We ran RPBE//r2SCAN+rVV10 on the reaction OH* → O* + H* (decomposition of an adsorbed fragment; the group's H moves to a surface N atom that is three or more bonds from its site, and its O atom bonds to a surface Al atom that is two bonds from its site) at two bonded surface atoms (Al-OH and N-H) on otherwise clean AlN(11-20) (calculated in a cell of 1.07 square nanometers) (remark: r2SCAN+rVV10 missed its lab check on barriers) and found that its energy barrier is 1.38 eV and its Ea,rev is 0.15 eV.
When the O primary knock-on atom (PKA) in HfO2 (monoclinic baddeleyite structure, axes a < b < c, β = 99°, bonded to 3 Hf, 192-atom cell at 0 K, kicked about 3° off the line of one of its bonds, away from that neighbour, 33° from pointing at a bonded neighbour, 112° from the c axis, on a line that passes 1.0 Å from the O atom 2.3 Å ahead, one trajectory after a recoil of 29.7 eV) is calculated with r2SCAN molecular dynamics, the E_pot(t = 2.97 fs) − E_pot(perfect crystal) is 4.34 eV, the E_pot(t = 4.18 fs) − E_pot(perfect crystal) is 8.98 eV, the E_pot(t = 5.45 fs) − E_pot(perfect crystal) is 14.18 eV, the E_pot(t = 8.44 fs) − E_pot(perfect crystal) is 14.64 eV, the E_pot(t = 12.98 fs) − E_pot(perfect crystal) is 14.23 eV and the E_pot(t = 19.21 fs) − E_pot(perfect crystal) is 15.90 eV.
We ran HSE06-D3(BJ)//r2SCAN+rVV10 on the reaction Al* + F* + iPrOH(g) → Al(OiPr)* + HF(g) at a top Al atom (originally bonded to 3 O and 3 F) on fluorinated alpha-Al2O3(0001), 15.3 F/nm² (simulation cell with a 1.37 nm² cross-section parallel to the surface) (remark: not checked against measurements) and found that its reaction energy of the ligand uptake step is 0.15 eV.
We ran r²SCAN on substitutional Co on the Ru site at the (111) intrinsic stacking fault in Ru (Fm-3m, cubic) (remark: this method missed its lab check) and found that its Δγ per 1% of sites (dilute random solution estimate) is 8.8 mJ/m².
We ran HSE06 on a phosphorus self-interstitial (P_{i}) in ZB InP (minimum-energy configuration at every charge state) (remark: a charge isn't stable at this strain) and found that its Ev-referenced +1/0 charge-state transition energy at -2% biaxial strain in the (001) plane, most favourable orientation is 1.169 eV.
We ran RPBE on r2SCAN+rVV10 geometries on one Y atom on free-standing monolayer 1H-MoS2 with two neighbouring empty S columns (remark: not checked against measurements; leaving the opening costs more) and found that its penetration barrier through the sheet from the landing site is 3.43 eV.
When Zn-Mo codoped zincblende GaN with 6.25% and 2.08% of the cations replaced, respectively (zero stress, one Ga44Zn3MoN48 special quasirandom structure (SQS)) is calculated with GGA-PBEsol (remark: not checked against measurements), the energy difference from the wurtzite phase, E − E_wurtzite is 1.0 meV per formula unit.
We ran PBEsol ΔSCF on r2SCAN geometries on aluminum at the titanium position (Al_{Ti}) in tetragonal SrTiO3 (charge -1, atom: Ti with 6 O at 1.90 to 2.05 Å, 3.8 Å from the defect) (remark: such values missed their lab check, which had only other elements) and found that its change in titanium 2p binding energy from its perfect-crystal value is -0.05 eV.
We ran r2SCAN on r2SCAN+rVV10 geometries on one H2 molecule in borophosphosilicate glass with three B and two P to 14 Si (modelled as Si28B6P4O75) (at one cell's bottleneck, in a ring of 5 Si, 1 B, 1 P and 7 O atoms, centred 2.1 Å from the nearest atom of the undisturbed glass, closest contact H to O 2.38 Å) (remark: not checked against measurements; the glass is a bond-switching model) and found that its permeation barrier (highest point on the lowest-barrier path through the glass, relative to the free gas) is 0.33 eV and its percolation barrier for diffusion through the glass, measured from the deepest site is 0.36 eV.
We ran transition-state theory on r2SCAN+rVV10 on the reaction O-H* + MoOCl4 → O-MoCl4(OH)* on amorphous MoO3 with 4.1 OH/nm² (model of the native oxide on Mo) (at a gas pressure of 10 Pa, in a 1.46 nm² simulation cell) (remark: this method missed its lab check on sticking probabilities; an upper limit; from a constrained structure, not a true saddle; one patch of a glass that a learned potential made; the product can fall back, so it assumes a further step that takes 1 s; with estimated vibrations) and found that its log10 of the net rate per site in s⁻¹ at 150 °C, ignoring competing reactions is -14.0, its log10 of the net rate per site in s⁻¹ at 250 °C, ignoring competing reactions is -14.0, its log10 of the net rate per site in s⁻¹ at 350 °C, ignoring competing reactions is -13.9 and its log10 of the net rate per site in s⁻¹ at 450 °C, ignoring competing reactions is -13.9.
We ran LAK on r2SCAN geometries on an O atom (bonded to 3 Ga at 1.88 to 1.92 Å) in amorphous GaZnO_x (Ga/Zn = 5/1) (defect-free, melt-quenched sample 2) (remark: such values missed their lab check; a learned potential made the glass) and found that its ¹⁷O C_Q is 4.85 MHz.
We ran r2SCAN+rVV10 on NH3 adsorbed on bare ZrN(100) (coverage 0.73 per nm², intact) (remark: the program warned about an electronic state) and found that its E_def(surface) is 0.05 eV, its adsorbate contribution to the deformation energy is 0.00 eV, its interaction energy between the deformed adsorbate and the deformed surface is -1.07 eV, its nonlocal dispersion component of E_ads is -0.17 eV, its ZPE change on adsorption is 0.08 eV and its highest harmonic vibrational frequency of the adsorbate is 3549 cm-1.
We ran r²SCAN on an In atom (bonded to 5 O at 2.07 to 2.30 Å) in amorphous phase of InGaZnO4 (270 K/ps quench) (defect-free, melt-quenched sample 5) (remark: such values missed their lab check, which had only other elements; a learned potential made the glass) and found that its indium-115 quadrupolar coupling C_Q is 183 MHz and its EFG asymmetry parameter η is 0.70.
When the reaction [C2H5O]* + Hf(NMe2)4 → NMe2* + [C2H5O]Hf(NMe2)3 (Hf(NMe2)4 = tetrakis(dimethylamido)hafnium) at a full inhibitor layer of ethanol (bound by EtOH → C2H5O* + ½ H2; 5.4 per nm²), less one molecule per cell, on bare Co(0001) (1.47 nm² cell) is calculated with r2SCAN+rVV10 (remark: an unconfirmed saddle; the reference layer relaxed to a lower form), the atoms-in-molecules (AIM) charge of the reacting Co atom at the transition state is 0.15 e, the atoms-in-molecules (AIM) charge of the reacting O atom at the transition state is -1.16 e, the atoms-in-molecules (AIM) charge of the reacting Hf atom at the transition state is 2.41 e and the atoms-in-molecules (AIM) charge of the reacting N atom at the transition state is -1.19 e.
We ran r2SCAN+rVV10 on Se-site I in free-standing InSe single layer and found that its favoured charge state q for EF in the middle of the gap is 1 e.
We ran r2SCAN on r2SCAN+rVV10 geometries on intact adsorbed SO2 on uncovered (111) face of CoSi2 with a terminal silicon–cobalt–silicon trilayer (surface coverage 0.91 nm⁻²) and found that its surface work function in the presence of the adsorbate is 5.29 eV.